rev-vdW-DF2 gives breakdown of CCHC(C)CHCHCC already adsorbed on ruthenium (0001) into CCHCCHCHCC* and adsorbed C (remark: this method missed its lab check) an Ea from the adsorbed reactant of 1.20 eV.
r2SCAN+rVV10//rev-vdW-DF2 predicts that CCCC* → 2 C2* on Mo(321) (remark: the same calculation in rev-vdW-DF2 missed its lab check) has an Ea from the adsorbed reactant of 0.21 eV.